{"formula": "rocksalt MgO", "case": "point defect V_O, q = +1, S = 1/2, near-Oh symmetry", "xc": "r2SCAN on HSE06 geometries", "sum of Mg atomic spin populations [electrons]": 0.74, "sum of O atomic spin populations [electrons]": 0.26}